First-principles data

S<sub>3</sub>SeTiV (Cm, #8) by HSE03 -> theoretical E<sub>g</sub> 0.0 eV